Relaxed structures from a DFT study of Si on C's site at the Si core of the basal 30° Shockley partial in SiC (P63mc)

They can include metastable forms and reference structures, such as a clean host or a free molecule. Learned potentials proposed many of the starting structures, and made any amorphous part.

The defect in the perfect supercell (C447Si449), relaxed in r2SCAN:
896
Lattice="18.6574 -20.1532 -1.5388 18.6574 20.1532 1.5388 0 0 12.3107" pbc="T T T"
C 17.744 -15.675 0.039
Si 15.971 -15.085 0.01
Si 21.344 -15.085 0.011
C 15.98 -13.205 0.002
C 21.332 -13.205 0.008
Si 14.206 -12.583 0
Si 19.548 -12.588 0
Si 24.88 -12.593 0.001
C 14.21 -10.692 0
C 19.547 -10.694 -0.001
C 24.878 -10.698 0
Si 10.659 -10.076 0
Si 15.99 -10.072 0
Si 21.325 -10.072 0.001
Si 26.655 -10.076 0
C 10.661 -8.188 0
C 15.991 -8.184 0
C 21.323 -8.184 0
C 26.654 -8.188 0
Si 7.109 -7.56 0
Si 12.437 -7.555 0
Si 17.769 -7.554 0
Si 23.1 -7.555 0
Si 28.43 -7.558 0
C 7.111 -5.666 0
C 12.439 -5.661 0
C 17.769 -5.66 0
C 23.1 -5.661 0
C 28.429 -5.664 0
Si 5.334 -5.045 0
Si 10.662 -5.039 0
Si 15.992 -5.037 0
Si 21.323 -5.037 0
Si 26.653 -5.039 0
Si 31.982 -5.044 0
C 5.335 -3.155 0
C 10.664 -3.15 0
C 26.651 -3.151 0
C 31.981 -3.155 0
C 15.993 -3.149 0
C 21.322 -3.149 0
Si 3.557 -2.531 0
Si 8.887 -2.52 0
Si 14.216 -2.519 0
Si 19.546 -2.518 0
Si 24.875 -2.519 0
Si 30.204 -2.521 0
C 35.489 -0.695 0
C 3.559 -0.631 0
C 8.889 -0.625 0
C 14.217 -0.625 0
C 19.545 -0.624 0
C 24.873 -0.625 0
C 30.201 -0.626 0
Si 5.338 -0.001 0
Si 10.666 -0.001 0
Si 15.993 -0.001 0
Si 21.321 -0.001 0
Si 26.649 -0.001 0
Si 31.979 -0.002 0
Si 17.644 -17.547 0.206
Si 20.441 -17.624 1.543
C 15.088 -15.734 1.545
C 20.434 -15.726 1.536
C 13.321 -13.221 1.54
C 18.661 -13.204 1.547
C 23.993 -13.222 1.541
Si 16.878 -12.584 1.541
Si 22.218 -12.583 1.544
C 11.547 -10.699 1.539
C 16.88 -10.692 1.54
C 22.215 -10.691 1.542
Si 13.324 -10.073 1.54
Si 18.658 -10.071 1.539
Si 23.991 -10.072 1.54
C 7.996 -8.19 1.539
C 13.326 -8.185 1.539
C 18.657 -8.183 1.539
C 23.989 -8.185 1.539
C 29.319 -8.19 1.539
Si 9.773 -7.557 1.539
Si 15.103 -7.554 1.539
Si 20.435 -7.553 1.539
Si 25.766 -7.556 1.539
C 9.774 -5.663 1.539
C 15.104 -5.66 1.539
C 20.434 -5.66 1.539
C 25.765 -5.662 1.539
C 31.094 -5.666 1.539
Si 7.998 -5.041 1.539
Si 13.327 -5.038 1.539
Si 18.657 -5.037 1.539
Si 23.988 -5.038 1.539
Si 29.318 -5.041 1.539
C 7.999 -3.152 1.539
C 29.316 -3.152 1.539
C 13.328 -3.15 1.539
C 18.657 -3.149 1.539
C 23.987 -3.15 1.539
Si 6.223 -2.522 1.539
Si 11.552 -2.519 1.539
Si 16.881 -2.519 1.539
Si 22.21 -2.519 1.539
Si 27.539 -2.52 1.539
Si 32.866 -2.526 1.541
C 6.225 -0.626 1.539
C 11.553 -0.625 1.539
C 16.881 -0.624 1.539
C 22.209 -0.624 1.539
C 27.537 -0.625 1.539
C 32.862 -0.629 1.543
Si 2.677 -0.009 1.542
Si 8.002 -0.001 1.539
Si 13.329 -0.001 1.539
Si 18.657 -0.001 1.539
Si 23.985 -0.001 1.539
Si 29.312 -0.002 1.539
Si 34.639 -0.008 1.544
C 8.008 1.888 1.541
C 13.331 1.887 1.539
C 18.657 1.887 1.539
C 23.984 1.887 1.539
C 29.308 1.887 1.539
Si 9.782 2.519 1.54
Si 15.106 2.518 1.539
Si 20.433 2.518 1.539
Si 25.76 2.518 1.539
Si 31.082 2.519 1.541
C 4.458 4.418 1.545
C 9.779 4.413 1.539
C 15.106 4.412 1.539
C 20.434 4.412 1.539
C 25.762 4.413 1.539
C 31.089 4.416 1.539
Si 8.003 5.039 1.54
Si 13.33 5.036 1.539
Si 18.657 5.035 1.539
Si 23.985 5.036 1.539
Si 29.313 5.039 1.539
C 8 6.927 1.539
C 13.328 6.924 1.539
C 18.657 6.923 1.539
C 23.986 6.924 1.539
C 29.315 6.928 1.539
Si 11.552 7.556 1.539
Si 16.881 7.554 1.539
Si 22.21 7.554 1.539
Si 27.538 7.557 1.539
C 16.88 9.447 1.539
C 22.211 9.448 1.539
C 11.55 9.45 1.539
C 27.54 9.452 1.539
Si 13.327 10.072 1.539
Si 18.657 10.069 1.539
Si 23.988 10.071 1.539
C 13.325 11.96 1.539
C 18.657 11.956 1.539
C 23.99 11.959 1.539
Si 15.102 12.588 1.539
Si 20.435 12.586 1.539
C 15.101 14.481 1.539
C 20.436 14.478 1.539
Si 18.657 15.098 1.539
C 18.657 16.989 1.539
Si 16.85 17.583 1.539
Si 18.657 19.871 1.539
C 18.659 -18.265 1.608
Si 18.658 -15.084 1.557
C 0.914 -0.696 1.578
C 2.74 1.888 1.579
C 34.575 1.888 1.577
Si 4.493 2.519 1.565
Si 17.768 -17.633 3.112
C 17.766 -15.733 3.085
Si 15.986 -15.111 3.08
Si 21.327 -15.11 3.078
C 15.99 -13.222 3.078
C 21.327 -13.22 3.079
Si 14.212 -12.592 3.078
Si 19.551 -12.581 3.082
Si 24.882 -12.592 3.079
C 14.214 -10.697 3.078
C 19.549 -10.69 3.08
C 24.879 -10.698 3.078
Si 10.659 -10.076 3.078
Si 15.991 -10.072 3.078
Si 21.326 -10.069 3.079
Si 26.656 -10.076 3.078
C 10.661 -8.188 3.078
C 15.991 -8.184 3.078
C 21.324 -8.182 3.078
C 26.654 -8.188 3.078
Si 7.108 -7.56 3.078
Si 12.438 -7.556 3.078
Si 17.768 -7.553 3.078
Si 23.101 -7.554 3.078
Si 28.43 -7.558 3.078
C 7.11 -5.665 3.078
C 12.439 -5.662 3.078
C 17.769 -5.66 3.077
C 23.1 -5.66 3.078
C 28.429 -5.664 3.078
Si 5.334 -5.044 3.078
Si 10.662 -5.039 3.078
Si 15.992 -5.037 3.078
Si 21.323 -5.037 3.078
Si 26.653 -5.039 3.078
Si 31.982 -5.044 3.079
C 5.336 -3.155 3.079
C 10.664 -3.151 3.078
C 26.651 -3.151 3.078
C 31.979 -3.154 3.08
C 15.993 -3.149 3.078
C 21.322 -3.149 3.077
Si 3.56 -2.526 3.08
Si 8.888 -2.52 3.078
Si 14.216 -2.519 3.078
Si 19.545 -2.518 3.078
Si 24.875 -2.519 3.078
Si 30.202 -2.522 3.079
C 3.565 -0.63 3.081
C 8.89 -0.626 3.078
C 14.217 -0.625 3.078
C 19.545 -0.624 3.078
C 24.873 -0.625 3.078
C 30.198 -0.628 3.079
C 35.536 -0.631 3.078
Si 5.342 -0.003 3.082
Si 10.666 -0.001 3.078
Si 15.993 -0.001 3.078
Si 21.321 -0.001 3.078
Si 26.648 -0.001 3.078
Si 31.972 -0.003 3.081
C 5.366 1.886 3.095
C 10.669 1.887 3.078
C 15.994 1.887 3.077
C 21.321 1.887 3.078
C 26.646 1.887 3.078
C 31.947 1.886 3.092
Si 7.13 2.519 3.086
Si 12.444 2.518 3.078
Si 17.77 2.518 3.078
Si 23.096 2.518 3.077
Si 28.421 2.519 3.078
Si 33.709 2.52 3.1
C 7.118 4.415 3.08
C 12.442 4.413 3.078
C 17.77 4.412 3.078
C 23.098 4.412 3.078
C 28.425 4.414 3.078
Si 5.342 5.043 3.082
Si 10.666 5.037 3.078
Si 15.994 5.035 3.078
Si 21.322 5.035 3.078
Si 26.649 5.037 3.078
Si 31.972 5.043 3.081
C 10.664 6.926 3.078
C 15.993 6.923 3.078
C 21.322 6.923 3.078
C 26.651 6.926 3.078
Si 8.888 7.558 3.078
Si 14.216 7.555 3.078
Si 19.546 7.553 3.078
Si 24.874 7.555 3.078
Si 30.202 7.56 3.079
C 14.215 9.449 3.078
C 19.546 9.447 3.078
C 24.876 9.449 3.078
C 8.886 9.452 3.078
Si 10.662 10.075 3.078
Si 15.992 10.07 3.078
Si 21.323 10.07 3.078
Si 26.652 10.075 3.078
C 15.991 11.958 3.078
C 21.324 11.958 3.078
Si 12.438 12.592 3.078
Si 17.768 12.585 3.078
Si 23.102 12.588 3.078
C 17.767 14.478 3.079
C 23.106 14.48 3.078
Si 15.987 15.096 3.083
Si 21.33 15.096 3.078
C 15.982 16.978 3.088
C 21.337 16.978 3.08
Si 19.561 17.583 3.103
C 18.661 -18.269 4.617
Si 20.439 -17.634 4.617
C 15.095 -15.737 4.617
C 20.436 -15.736 4.617
Si 18.658 -15.106 4.617
C 13.323 -13.224 4.617
C 18.66 -13.217 4.617
C 23.993 -13.224 4.617
Si 16.88 -12.59 4.617
Si 22.216 -12.591 4.616
C 11.548 -10.699 4.617
C 16.881 -10.695 4.617
C 22.214 -10.696 4.617
Si 13.325 -10.075 4.617
Si 18.658 -10.069 4.617
Si 23.991 -10.074 4.617
C 7.996 -8.19 4.617
C 13.326 -8.186 4.617
C 18.657 -8.182 4.617
C 23.989 -8.186 4.617
C 29.318 -8.19 4.617
Si 9.773 -7.558 4.617
Si 15.103 -7.554 4.617
Si 20.434 -7.552 4.617
Si 25.766 -7.556 4.617
C 9.774 -5.663 4.617
C 15.104 -5.66 4.617
C 20.434 -5.659 4.617
C 25.764 -5.662 4.617
C 31.093 -5.666 4.617
Si 7.998 -5.041 4.617
Si 13.327 -5.038 4.617
Si 18.657 -5.036 4.616
Si 23.988 -5.037 4.616
Si 29.317 -5.041 4.617
C 8 -3.152 4.617
C 29.315 -3.152 4.617
C 13.329 -3.15 4.617
C 18.657 -3.149 4.617
C 23.987 -3.15 4.616
Si 6.224 -2.523 4.618
Si 11.552 -2.52 4.617
Si 16.881 -2.518 4.617
Si 22.21 -2.519 4.616
Si 27.538 -2.52 4.617
Si 32.869 -2.522 4.617
C 0.891 -0.632 4.62
C 6.228 -0.628 4.619
C 11.554 -0.625 4.616
C 16.881 -0.624 4.617
C 22.209 -0.625 4.616
C 27.535 -0.626 4.617
C 32.868 -0.626 4.617
Si 2.669 -0.003 4.616
Si 8.004 -0.002 4.618
Si 13.33 -0.001 4.616
Si 18.657 -0.001 4.617
Si 23.985 -0.001 4.616
Si 29.31 -0.001 4.618
Si 34.645 -0.001 4.618
C 2.674 1.889 4.618
C 8.013 1.887 4.622
C 13.332 1.887 4.616
C 18.657 1.887 4.617
C 23.983 1.887 4.616
C 29.3 1.887 4.621
C 34.639 1.891 4.622
Si 4.454 2.519 4.619
Si 9.785 2.519 4.619
Si 15.107 2.518 4.616
Si 20.433 2.518 4.617
Si 25.758 2.518 4.616
Si 31.071 2.52 4.623
C 4.447 4.416 4.617
C 9.78 4.414 4.618
C 15.106 4.412 4.617
C 20.434 4.412 4.617
C 25.761 4.413 4.616
C 31.084 4.416 4.619
Si 8.004 5.039 4.618
Si 13.33 5.036 4.617
Si 18.658 5.035 4.617
Si 23.985 5.036 4.616
Si 29.31 5.039 4.618
C 8.001 6.928 4.617
C 13.328 6.924 4.617
C 18.657 6.923 4.617
C 23.986 6.924 4.617
C 29.314 6.928 4.617
Si 11.552 7.556 4.617
Si 16.881 7.554 4.617
Si 22.21 7.554 4.617
Si 27.538 7.558 4.617
C 16.88 9.447 4.617
C 22.211 9.448 4.617
C 11.55 9.45 4.617
C 27.54 9.452 4.617
Si 13.327 10.072 4.617
Si 18.657 10.07 4.617
Si 23.988 10.072 4.617
C 13.325 11.96 4.617
C 18.657 11.957 4.617
C 23.989 11.96 4.617
Si 15.102 12.587 4.619
Si 20.435 12.587 4.617
C 15.099 14.479 4.621
C 20.435 14.48 4.617
Si 18.654 15.095 4.622
C 18.652 16.977 4.628
Si 16.879 17.622 4.617
Si 18.657 20.144 4.622
Si 17.768 -17.633 6.122
C 17.766 -15.733 6.148
Si 15.986 -15.111 6.153
Si 21.327 -15.11 6.155
C 15.99 -13.222 6.155
C 21.327 -13.22 6.154
Si 14.212 -12.592 6.155
Si 19.551 -12.581 6.152
Si 24.882 -12.592 6.154
C 14.214 -10.697 6.155
C 19.549 -10.69 6.153
C 24.879 -10.698 6.155
Si 10.659 -10.076 6.155
Si 15.991 -10.072 6.155
Si 21.326 -10.069 6.154
Si 26.655 -10.076 6.155
C 10.661 -8.188 6.155
C 15.991 -8.184 6.155
C 21.324 -8.182 6.155
C 26.654 -8.188 6.155
Si 7.108 -7.559 6.155
Si 12.438 -7.556 6.155
Si 17.769 -7.553 6.155
Si 23.101 -7.554 6.155
Si 28.43 -7.558 6.155
C 7.109 -5.665 6.155
C 12.439 -5.662 6.155
C 17.769 -5.66 6.155
C 23.1 -5.66 6.155
C 28.429 -5.664 6.155
Si 5.332 -5.042 6.155
Si 10.663 -5.039 6.155
Si 15.992 -5.037 6.155
Si 21.323 -5.037 6.155
Si 26.652 -5.039 6.155
Si 31.982 -5.042 6.155
C 5.333 -3.154 6.155
C 10.665 -3.151 6.155
C 26.65 -3.151 6.155
C 31.981 -3.153 6.155
C 15.993 -3.149 6.155
C 21.322 -3.149 6.155
Si 3.556 -2.522 6.155
Si 8.889 -2.521 6.155
Si 14.216 -2.519 6.155
Si 19.545 -2.518 6.155
Si 24.874 -2.519 6.155
Si 30.203 -2.521 6.155
C 3.559 -0.627 6.155
C 8.892 -0.627 6.155
C 14.217 -0.625 6.155
C 19.545 -0.624 6.155
C 24.872 -0.625 6.155
C 30.201 -0.626 6.155
C 35.536 -0.626 6.155
Si 0.001 -0.005 6.155
Si 5.337 -0.003 6.155
Si 10.668 -0.002 6.155
Si 15.993 -0.001 6.155
Si 21.321 -0.001 6.155
Si 26.647 -0.001 6.155
Si 31.977 -0.001 6.155
C 5.341 1.887 6.155
C 10.673 1.887 6.155
C 15.994 1.887 6.155
C 21.321 1.887 6.155
C 26.641 1.887 6.155
C 31.969 1.889 6.155
Si 7.119 2.519 6.155
Si 12.446 2.518 6.155
Si 17.77 2.518 6.155
Si 23.096 2.518 6.155
Si 28.414 2.519 6.155
Si 33.747 2.52 6.155
C 7.114 4.414 6.155
C 12.443 4.413 6.155
C 17.77 4.412 6.155
C 23.098 4.412 6.155
C 28.421 4.414 6.155
Si 5.336 5.04 6.155
Si 10.668 5.038 6.155
Si 15.994 5.035 6.155
Si 21.322 5.035 6.155
Si 26.647 5.038 6.155
Si 31.976 5.04 6.155
C 10.665 6.926 6.155
C 15.993 6.923 6.155
C 21.322 6.923 6.155
C 26.65 6.926 6.155
Si 8.889 7.559 6.155
Si 14.216 7.554 6.155
Si 19.546 7.553 6.155
Si 24.874 7.556 6.155
Si 30.203 7.559 6.155
C 14.215 9.449 6.156
C 19.546 9.447 6.155
C 24.876 9.45 6.156
C 8.886 9.453 6.155
Si 10.663 10.075 6.155
Si 15.992 10.07 6.156
Si 21.323 10.071 6.156
Si 26.652 10.075 6.156
C 15.991 11.957 6.156
C 21.324 11.959 6.156
Si 12.438 12.593 6.156
Si 17.767 12.586 6.157
Si 23.1 12.591 6.155
C 17.765 14.478 6.159
C 23.101 14.486 6.155
Si 15.99 15.107 6.157
Si 21.323 15.108 6.155
C 15.989 16.998 6.157
C 21.325 16.997 6.156
Si 19.547 17.626 6.158
C 18.659 -18.265 7.626
Si 20.441 -17.624 7.69
C 15.088 -15.734 7.688
C 20.434 -15.726 7.697
Si 18.658 -15.084 7.676
C 13.321 -13.221 7.694
C 18.661 -13.204 7.686
C 23.993 -13.222 7.692
Si 16.878 -12.584 7.692
Si 22.218 -12.583 7.689
C 11.547 -10.699 7.694
C 16.88 -10.692 7.693
C 22.214 -10.691 7.691
Si 13.324 -10.073 7.694
Si 18.658 -10.071 7.694
Si 23.991 -10.072 7.693
C 7.996 -8.19 7.694
C 13.326 -8.185 7.694
C 18.657 -8.183 7.694
C 23.989 -8.185 7.694
C 29.318 -8.19 7.694
Si 9.773 -7.558 7.694
Si 15.103 -7.555 7.694
Si 20.435 -7.553 7.694
Si 25.766 -7.556 7.694
C 9.775 -5.663 7.694
C 15.104 -5.66 7.694
C 20.434 -5.66 7.694
C 25.764 -5.662 7.694
C 31.093 -5.666 7.694
Si 7.998 -5.041 7.694
Si 13.327 -5.038 7.694
Si 18.657 -5.037 7.694
Si 23.988 -5.038 7.694
Si 29.317 -5.041 7.694
C 8 -3.152 7.694
C 29.315 -3.152 7.694
C 13.329 -3.15 7.694
C 18.658 -3.149 7.694
C 23.987 -3.15 7.694
Si 6.224 -2.523 7.693
Si 11.552 -2.52 7.694
Si 16.881 -2.519 7.694
Si 22.21 -2.519 7.694
Si 27.538 -2.52 7.694
Si 32.869 -2.522 7.694
C 0.891 -0.632 7.691
C 6.228 -0.628 7.692
C 11.554 -0.625 7.695
C 16.881 -0.624 7.694
C 22.209 -0.625 7.694
C 27.535 -0.626 7.694
C 32.868 -0.626 7.694
Si 2.669 -0.003 7.694
Si 8.004 -0.002 7.693
Si 13.33 -0.001 7.694
Si 18.657 -0.001 7.694
Si 23.985 -0.001 7.694
Si 29.31 -0.001 7.693
Si 34.645 -0.001 7.693
C 2.674 1.889 7.693
C 8.013 1.887 7.689
C 13.332 1.887 7.695
C 18.657 1.887 7.694
C 23.983 1.887 7.695
C 29.3 1.887 7.69
C 34.639 1.891 7.689
Si 4.454 2.519 7.691
Si 9.785 2.519 7.692
Si 15.107 2.518 7.694
Si 20.433 2.518 7.694
Si 25.758 2.518 7.695
Si 31.071 2.52 7.687
C 4.447 4.416 7.694
C 9.78 4.414 7.693
C 15.106 4.412 7.694
C 20.434 4.412 7.694
C 25.761 4.413 7.695
C 31.084 4.416 7.692
Si 8.004 5.039 7.693
Si 13.33 5.036 7.694
Si 18.658 5.035 7.694
Si 23.985 5.036 7.694
Si 29.31 5.039 7.693
C 8.001 6.928 7.693
C 13.328 6.924 7.694
C 18.657 6.923 7.694
C 23.986 6.924 7.694
C 29.314 6.928 7.694
Si 11.552 7.556 7.694
Si 16.881 7.553 7.694
Si 22.21 7.554 7.694
Si 27.538 7.558 7.694
C 16.881 9.447 7.694
C 22.211 9.448 7.694
C 11.55 9.451 7.694
C 27.54 9.452 7.694
Si 13.327 10.073 7.694
Si 18.658 10.069 7.694
Si 23.988 10.073 7.694
C 13.326 11.961 7.694
C 18.658 11.956 7.694
C 23.988 11.962 7.694
Si 15.102 12.59 7.694
Si 20.434 12.589 7.694
C 15.101 14.485 7.694
C 20.434 14.484 7.694
Si 18.656 15.106 7.694
C 18.656 16.995 7.694
Si 16.879 17.63 7.694
Si 17.644 -17.547 9.028
C 17.743 -15.675 9.193
Si 15.971 -15.084 9.223
Si 21.344 -15.085 9.222
C 15.98 -13.204 9.231
C 21.332 -13.205 9.225
Si 14.206 -12.583 9.233
Si 19.548 -12.588 9.233
Si 24.88 -12.593 9.232
C 14.21 -10.692 9.233
C 19.547 -10.694 9.234
C 24.878 -10.698 9.233
Si 10.659 -10.076 9.233
Si 15.99 -10.072 9.233
Si 21.325 -10.072 9.232
Si 26.655 -10.076 9.233
C 10.661 -8.188 9.233
C 15.991 -8.184 9.233
C 21.323 -8.184 9.233
C 26.654 -8.188 9.233
Si 7.108 -7.56 9.233
Si 12.437 -7.555 9.233
Si 17.769 -7.554 9.233
Si 23.1 -7.555 9.233
Si 28.43 -7.558 9.233
C 7.11 -5.665 9.233
C 12.439 -5.661 9.233
C 17.769 -5.66 9.233
C 23.099 -5.661 9.233
C 28.429 -5.664 9.233
Si 5.334 -5.044 9.233
Si 10.662 -5.039 9.233
Si 15.992 -5.037 9.233
Si 21.323 -5.037 9.233
Si 26.653 -5.039 9.233
Si 31.982 -5.044 9.232
C 5.336 -3.155 9.232
C 10.664 -3.151 9.233
C 26.651 -3.151 9.233
C 31.979 -3.154 9.231
C 15.993 -3.149 9.233
C 21.322 -3.149 9.233
Si 3.56 -2.526 9.231
Si 8.888 -2.52 9.233
Si 14.216 -2.519 9.233
Si 19.546 -2.518 9.233
Si 24.875 -2.519 9.233
Si 30.202 -2.522 9.232
C 3.565 -0.63 9.23
C 8.89 -0.626 9.233
C 14.217 -0.625 9.233
C 19.545 -0.624 9.233
C 24.873 -0.625 9.233
C 30.198 -0.628 9.231
C 35.536 -0.631 9.233
Si 5.342 -0.003 9.229
Si 10.666 -0.001 9.233
Si 15.993 -0.001 9.233
Si 21.321 -0.001 9.233
Si 26.648 -0.001 9.233
Si 31.972 -0.003 9.23
C 5.366 1.886 9.216
C 10.669 1.887 9.232
C 15.994 1.887 9.233
C 21.321 1.887 9.233
C 26.646 1.887 9.233
C 31.947 1.886 9.219
Si 7.13 2.519 9.225
Si 12.444 2.518 9.233
Si 17.77 2.518 9.233
Si 23.096 2.518 9.233
Si 28.421 2.519 9.233
Si 33.709 2.52 9.21
C 7.118 4.415 9.23
C 12.442 4.413 9.233
C 17.77 4.412 9.233
C 23.098 4.412 9.233
C 28.425 4.414 9.233
Si 5.342 5.043 9.229
Si 10.666 5.037 9.233
Si 15.994 5.035 9.233
Si 21.322 5.035 9.233
Si 26.649 5.037 9.233
Si 31.972 5.043 9.23
C 10.664 6.926 9.233
C 15.993 6.923 9.233
C 21.322 6.923 9.233
C 26.65 6.926 9.233
Si 8.888 7.558 9.233
Si 14.216 7.554 9.233
Si 19.546 7.553 9.233
Si 24.874 7.556 9.233
Si 30.202 7.56 9.232
C 14.215 9.448 9.233
C 19.546 9.447 9.233
C 24.876 9.45 9.233
C 8.886 9.453 9.233
Si 10.662 10.075 9.233
Si 15.992 10.07 9.233
Si 21.323 10.071 9.233
Si 26.652 10.075 9.233
C 15.991 11.957 9.232
C 21.324 11.959 9.232
Si 12.437 12.593 9.233
Si 17.767 12.586 9.231
Si 23.1 12.591 9.233
C 17.765 14.478 9.23
C 23.101 14.486 9.233
Si 15.99 15.107 9.232
Si 21.323 15.108 9.233
C 15.989 16.998 9.232
C 21.325 16.997 9.232
Si 19.547 17.626 9.231
C 0.914 -0.696 10.732
C 2.74 1.888 10.732
C 34.575 1.888 10.734
Si 4.493 2.519 10.746
Si 18.66 -18.286 10.772
Si 20.682 -17.548 10.772
C 15.102 -15.726 10.772
C 20.484 -15.676 10.772
Si 18.658 -15.128 10.772
C 13.321 -13.221 10.772
C 18.658 -13.228 10.772
C 23.992 -13.223 10.772
Si 16.879 -12.588 10.772
Si 22.217 -12.585 10.772
C 11.547 -10.699 10.772
C 16.881 -10.694 10.772
C 22.214 -10.693 10.772
Si 13.323 -10.071 10.772
Si 18.658 -10.071 10.772
Si 23.991 -10.073 10.772
C 7.996 -8.19 10.772
C 13.325 -8.184 10.772
C 18.657 -8.183 10.772
C 23.989 -8.185 10.772
C 29.318 -8.19 10.772
Si 9.773 -7.557 10.772
Si 15.103 -7.554 10.772
Si 20.435 -7.554 10.772
Si 25.766 -7.556 10.772
C 9.774 -5.663 10.772
C 15.104 -5.66 10.772
C 20.434 -5.66 10.772
C 25.765 -5.662 10.772
C 31.094 -5.666 10.772
Si 7.998 -5.041 10.772
Si 13.327 -5.038 10.772
Si 18.657 -5.037 10.772
Si 23.988 -5.038 10.772
Si 29.317 -5.041 10.772
C 7.999 -3.152 10.772
C 29.316 -3.152 10.772
C 13.328 -3.15 10.772
C 18.657 -3.149 10.772
C 23.987 -3.15 10.772
Si 6.223 -2.522 10.771
Si 11.552 -2.519 10.772
Si 16.881 -2.519 10.772
Si 22.21 -2.519 10.772
Si 27.539 -2.52 10.772
Si 32.866 -2.526 10.77
C 6.225 -0.626 10.771
C 11.553 -0.625 10.772
C 16.881 -0.624 10.772
C 22.209 -0.625 10.772
C 27.537 -0.626 10.772
C 32.862 -0.629 10.768
Si 2.677 -0.009 10.769
Si 8.002 -0.001 10.771
Si 13.329 -0.001 10.772
Si 18.657 -0.001 10.772
Si 23.985 -0.001 10.772
Si 29.312 -0.002 10.772
Si 34.639 -0.008 10.767
C 8.008 1.888 10.77
C 13.331 1.887 10.772
C 18.657 1.887 10.772
C 23.984 1.887 10.772
C 29.308 1.887 10.772
Si 9.782 2.519 10.771
Si 15.106 2.518 10.772
Si 20.433 2.518 10.772
Si 25.76 2.518 10.772
Si 31.082 2.519 10.77
C 4.458 4.418 10.766
C 9.779 4.414 10.772
C 15.106 4.412 10.772
C 20.434 4.412 10.772
C 25.762 4.413 10.772
C 31.089 4.416 10.771
Si 8.003 5.039 10.771
Si 13.33 5.036 10.772
Si 18.658 5.035 10.772
Si 23.985 5.036 10.772
Si 29.313 5.039 10.772
C 8 6.927 10.772
C 13.328 6.924 10.772
C 18.657 6.923 10.772
C 23.986 6.924 10.772
C 29.315 6.928 10.772
Si 11.552 7.556 10.772
Si 16.881 7.554 10.772
Si 22.21 7.554 10.772
Si 27.538 7.557 10.772
C 16.881 9.447 10.772
C 22.211 9.448 10.772
C 11.55 9.45 10.772
C 27.54 9.452 10.772
Si 13.326 10.072 10.772
Si 18.658 10.07 10.772
Si 23.988 10.072 10.771
C 13.325 11.96 10.772
C 18.657 11.957 10.771
C 23.989 11.96 10.771
Si 15.102 12.587 10.77
Si 20.435 12.587 10.771
C 15.099 14.479 10.768
C 20.435 14.48 10.771
Si 18.654 15.095 10.767
C 18.652 16.977 10.761
Si 16.879 17.622 10.771
Si 18.657 20.144 10.766
C 5.35 1.89 12.311
C 10.668 1.887 12.311
C 15.994 1.887 12.311
C 21.321 1.887 12.311
C 26.647 1.887 12.311
C 31.971 1.89 12.311
Si 7.124 2.519 12.311
Si 12.444 2.518 12.311
Si 17.77 2.518 12.311
Si 23.097 2.518 12.311
Si 28.422 2.519 12.311
Si 33.746 2.53 12.311
C 7.117 4.415 12.311
C 12.442 4.413 12.311
C 17.77 4.412 12.311
C 23.098 4.412 12.311
C 28.425 4.414 12.311
Si 5.341 5.041 12.311
Si 10.666 5.037 12.311
Si 15.993 5.035 12.311
Si 21.322 5.035 12.311
Si 26.649 5.037 12.311
Si 31.978 5.042 12.311
C 10.664 6.926 12.311
C 15.992 6.923 12.311
C 21.322 6.923 12.311
C 26.651 6.926 12.311
Si 8.887 7.558 12.311
Si 14.216 7.554 12.311
Si 19.546 7.553 12.311
Si 24.875 7.555 12.31
Si 30.202 7.56 12.311
C 14.215 9.449 12.311
C 19.546 9.447 12.311
C 24.876 9.449 12.31
C 8.886 9.452 12.311
Si 10.662 10.075 12.311
Si 15.992 10.07 12.31
Si 21.323 10.07 12.31
Si 26.652 10.075 12.311
C 15.991 11.958 12.31
C 21.324 11.958 12.31
Si 12.438 12.592 12.311
Si 17.768 12.585 12.31
Si 23.102 12.588 12.311
C 17.767 14.478 12.309
C 23.106 14.48 12.31
Si 15.987 15.096 12.305
Si 21.33 15.096 12.31
C 15.982 16.978 12.301
C 21.337 16.978 12.309
Si 19.561 17.583 12.286
